Simulation summary

crystal	symmetry	case	theory	calculated band-gap energy [eV]	expt.
Rb4HCl2Br	P2/m	-	HSE06 hybrid DFT	4.5	-
zinc-blende MgSe	F-43m	-1.2% biaxial strain in the (111) plane	DD-r2SCANH	4.6	unstrained MgSe (zinc blende, F-43m): band gap = 4.05 eV (300 K)
WTiMo2Te8	Pmm2	-	PBEsol+SOC	0.0	-
tetragonal HfPtCu₂	No. 123	-	OFR2	0.0	-
trigonal trimagnesium dinitride (Mg₃N₂)	No. 164	-	DSH	3.2	Mg3N2 (anti-bixbyite, Ia-3): band gap = 2.8 eV
orthorhombic TiRhPt	No. 44	-	PBEsol+DMFT	0.0	-
bct elemental silicon	No. 139	-	HSE06 hybrid DFT	0.8	Si (phase not stated): band gap = 1.12 eV (near room temperature)
tetragonal WCo₃Al₂	No. 123	-	HSE06 hybrid DFT	0.0	-
rhombohedral KNCO	No. 160	-	PBE0	6.5	-
tetragonal Sr₄SbTe₂Cl	No. 139	-	DFT (PBEsol)	0.9	-
monoclinic In₂Ga₂PSb₃	No. 8	at 3 GPa	BLYP	0.0	-
tetragonal TaNbCo₄Al₆	No. 139	-0.5% biaxial strain in the (100) plane	r2SCAN+SOC	0.0	-